Computed values

Compound, Method, Remark, Stretched Pt-C bond length in the TS geometry (bond breaking) [angstrom], "abs(ν_imag) at the TS, rigid slab [cm^-1]", "Q_ads^TS (Bader, net) [e]", "ZPE correction to E_a,fwd [eV]"
the reaction Pt(CH2CHCH2)(CH2CHCH)* → Pt(CH2CHCH2)* + CH2CHCH* on Si-terminated PtSi(011) (axes b < a < c), rev-vdW-DF2, "the barrier may be far too high, as the path may not begin at the reactant's lowest pose; DFT didn't follow the whole path", 2.32, 87, -1.79, -0.04